[GGA-PBEsol] Ga3Al3Sb2PAs3 (Cm), +3% uniaxial strain along [100]: average volume per atom = 25 A^3/atom